Task: estimate the WC result for Hf$_3$Pd$_5$ in P4/mmm.
Answer: density of states within about 0.2 eV of the Fermi level 0.502 states/eV per atom

Task: estimate the DFT-PBEsol result for Pd$_6$Au$_2$Ag in C2/m.
Answer: density of states within about 0.2 eV of the Fermi level 1.194 states/eV per atom, shear modulus (Hill average) 49.60 GPa, Young's modulus (Hill average) 136.7 GPa, Poisson's ratio (Hill average) 0.378, longitudinal speed of sound in a polycrystal 4.289 km/s and transverse speed of sound in a polycrystal 1.897 km/s